Computed values

Calculations on AgLaZn2(110) in Fm-3m (4.8 Å thick layer) with r2SCAN meta-GGA yield a surface energy of 0.84 J/m². With optB88-vdW, we obtain for C2HfNTi2(110) in I4mm (8.8 Å thick layer) (remark: doubtful: it includes the strain energy of another functional's geometry) a surface energy of 1.67 J/m². Calculations on the (110) surface of Ta5Cu in C2/m (12.8 Å film) with GGA-PBEsol yield a surface energy of 2.90 J/m². With HSE06 hybrid DFT, we obtain for the (110) surface of α-ZrSi in Pnma (8.3 Å film) (remark: doubtful: it includes the strain energy of another functional's geometry) a surface energy of 1.95 J/m². Calculations on the (10-10) surface of BaIrRh2In4 in R-3m (3.9 Å film) with r2SCAN meta-GGA yield a surface energy of 0.99 J/m². Calculations on CuScSe2(100) in C2/m (12.5 Å thick layer) with r²SCAN+SOC (remark: doubtful: it includes the strain energy of another functional's geometry) yield a surface energy of 0.33 J/m². Calculations on the (110) surface of Ti4VFe5 in P4/mmm (8.2 Å film) with GGA-PBEsol yield a surface energy of 2.73 J/m². Calculations on Al5AsSb4(100) in Imm2 (6.4 Å thick layer) with GGA-PBEsol yield a surface energy of 0.68 J/m². With DFT-LDA, we obtain for the (11-20) surface of SnGe3 in R-3 (15.5 Å film) (remark: doubtful: it includes the strain energy of another functional's geometry) a surface energy of 0.85 J/m². Calculations on the (100) surface of AgAlS2 in Pna21 (13.2 Å film) with r²SCAN+D4 yield a surface energy of 0.66 J/m². Calculations on the (100) surface of AuCu2NiSn2 in C2/m (13.0 Å film) with HSE06 hybrid DFT (remark: doubtful: it includes the strain energy of another functional's geometry) yield a surface energy of 0.91 J/m². With DFT-LDA, we obtain for the (110) surface of CdSnSb2 in I-42d (9.2 Å film) (remark: doubtful: it includes the strain energy of another functional's geometry) a surface energy of 0.59 J/m². With r2SCAN meta-GGA, we obtain for CoMgRuSi(110) in F-43m (10.3 Å thick layer) a surface energy of 1.90 J/m². Calculations on the (010) surface of MgCu2SiSSe3 in Cm (7.9 Å film) with HSE06 hybrid DFT yield a surface energy of 0.50 J/m². With HSE06 hybrid DFT, we obtain for Se3TaTl(001) in Pnma (7.4 Å thick layer) a surface energy of 0.07 J/m². With MACE-MPA-0 (machine-learned potential), we obtain for a (10-10)-oriented surface of RbFeMo2O8 (rubidium iron molybdate) in P-3 (4.9 Å thick layer) (remark: not the ground state) a surface energy of 0.34 J/m².